Calculated properties

Formula  Method  Remark  Result
single Ir atom adsorbed on clean NiAl(110)  transition-state theory on RPBE with r2SCAN+rVV10's prefactor  the same calculation in r2SCAN+rVV10 missed its lab check on barriers  rate per path of hopping in the easiest direction (25 °C) 130 s⁻¹; rate per path of hopping in the easiest direction (100 °C) 15000 s⁻¹; rate per path of hopping in the easiest direction (250 °C) 3.4e+06 s⁻¹; rate per path of hopping in the easiest direction (400 °C) 7e+07 s⁻¹
single Mo adatom on a single pseudomorphic layer of Pd on W(110)  transition-state theory on PBEsol with r2SCAN+rVV10's prefactor  not checked against measurements; functionals disagree on its spin; the added element's arrangement is assumed  rate per path of hopping in the easiest direction (25 °C) 2100 s⁻¹; rate per path of hopping in the easiest direction (100 °C) 130000 s⁻¹; rate per path of hopping in the easiest direction (250 °C) 1.5e+07 s⁻¹; rate per path of hopping in the easiest direction (400 °C) 2e+08 s⁻¹
Cu adatom on Co(10-10)  transition-state theory on RPBE  the same calculation in r2SCAN+rVV10 missed its lab check on barriers; only a scale, as the barrier is under 3 kT  rate per path of hopping in the easiest direction (250 °C) 3.2e+11 s⁻¹; rate per path of hopping in the easiest direction (400 °C) 5.4e+11 s⁻¹
single Mo adatom on a single pseudomorphic layer of Au on Ru(0001)  transition-state theory on RPBE with r2SCAN+rVV10's prefactor  not checked against measurements; the added element's arrangement is assumed  rate per path of hopping in the easiest direction (25 °C) 1.4e+10 s⁻¹; rate per path of hopping in the easiest direction (100 °C) 3.4e+10 s⁻¹
a single Co adatom on Ni(111)  transition-state theory on r2SCAN+rVV10 with RPBE's prefactor  this method missed its lab check on barriers; only a scale, as the barrier is under 3 kT  rate per path of hopping in the easiest direction (25 °C) 1.6e+11 s⁻¹; rate per path of hopping in the easiest direction (100 °C) 2.7e+11 s⁻¹; rate per path of hopping in the easiest direction (250 °C) 5.1e+11 s⁻¹; rate per path of hopping in the easiest direction (400 °C) 7.2e+11 s⁻¹
a single Cu adatom on Ta(110) with Mo in a quarter of its top layer  transition-state theory on PBEsol with r2SCAN+rVV10's prefactor  not checked against measurements; the added element's arrangement is assumed  rate per path of hopping in the easiest direction (25 °C) 40000 s⁻¹; rate per path of hopping in the easiest direction (100 °C) 1.3e+06 s⁻¹; rate per path of hopping in the easiest direction (250 °C) 7.3e+07 s⁻¹; rate per path of hopping in the easiest direction (400 °C) 6.6e+08 s⁻¹
lone Mo adatom on 3% biaxially compressed Cu(110)  transition-state theory on r2SCAN+rVV10  not checked against measurements; the adatom is metastable, as it's lower once it enters or rearranges the surface; the adatom is partly embedded, or the surface buckles under it; the prefactor is assumed, and may be tenfold off; only a scale, as the barrier is under 3 kT  rate per path of hopping in the easiest direction (400 °C) 5.4e+11 s⁻¹
Cu adatom on Pd(111)  transition-state theory on RPBE with PBEsol's prefactor  the same calculation in r2SCAN+rVV10 missed its lab check on barriers; the slab's magnetism may be an artefact  rate per path of hopping in the easiest direction (25 °C) 3.6e+10 s⁻¹; rate per path of hopping in the easiest direction (100 °C) 8.3e+10 s⁻¹
a single B adatom on Mo(110)  transition-state theory on r2SCAN+rVV10  this method missed its lab check on barriers  rate per path of hopping in the easiest direction (25 °C) 3.3e-05 s⁻¹; rate per path of hopping in the easiest direction (100 °C) 0.10 s⁻¹; rate per path of hopping in the easiest direction (250 °C) 980 s⁻¹; rate per path of hopping in the easiest direction (400 °C) 160000 s⁻¹
a single Ti adatom on bare TiN(100)  transition-state theory on RPBE with r2SCAN+rVV10's prefactor  the same calculation in r2SCAN+rVV10 missed its lab check on barriers; the program warned about an electronic state  rate per path of hopping in the easiest direction (25 °C) 2.6e+07 s⁻¹; rate per path of hopping in the easiest direction (100 °C) 2.5e+08 s⁻¹; rate per path of hopping in the easiest direction (250 °C) 3.3e+09 s⁻¹; rate per path of hopping in the easiest direction (400 °C) 1.4e+10 s⁻¹
single Cu atom adsorbed on clean GaAs(110)  transition-state theory on r2SCAN+rVV10  this method missed its lab check on barriers; the adatom is metastable, as it's lower once it enters or rearranges the surface; only a scale, as the barrier is under 3 kT  rate per path of hopping in the easiest direction (250 °C) 1.5e+11 s⁻¹; rate per path of hopping in the easiest direction (400 °C) 2.8e+11 s⁻¹
single W adatom on a single pseudomorphic layer of Ru on Rh(111)  transition-state theory on RPBE with PBEsol's prefactor  not checked against measurements; the added element's arrangement is assumed  rate per path of hopping in the easiest direction (25 °C) 4400 s⁻¹; rate per path of hopping in the easiest direction (100 °C) 250000 s⁻¹; rate per path of hopping in the easiest direction (250 °C) 2.5e+07 s⁻¹; rate per path of hopping in the easiest direction (400 °C) 3.1e+08 s⁻¹